Q: What does PBEsol (partly with r²SCAN force constants) + T-matrix and Boltzmann transport give for the point defect Fe$_\text{i}$ in ZnInGaO$_4$ (R3m) (orientationally averaged, ordered configuration, +3 charge state with 5 unpaired electrons, without scattering by free carriers) (remark: the same calculation in r2SCAN missed its lab check on dopants that give free carriers; the defect's scattering is probably a little low; leaves out scattering by the defect's spin or reorientation; the real, disordered material conducts heat much less well)?
A: The defect concentration for a 10% reduction in lattice thermal conductivity at 300 K is 1.2e+19 per cm³ and the defect concentration for a 50% reduction in lattice thermal conductivity at 300 K is 2.6e+20 per cm³.

Task: estimate the HSE06-D3(BJ)//r²SCAN+rVV10 result for the etch step (*O)SiF3 + HCl(g) + H2O(g) → *OH + H2O(g) + SiClF3(g) (HCl breaking the last Si-O back bond, with H2O as the proton's relay; once the site has reacted with 1 HF) on SiO$_2$(0001) (α-quartz, 9.7 geminal SiOH/nm²) (simulation box with 1.44 nm² in-plane area) (remark: r2SCAN+rVV10 missed its lab check on barriers; a proton is already shared or passed in the adsorbed state).
Answer: E$_a$ (from the adsorbed state) 1.38 eV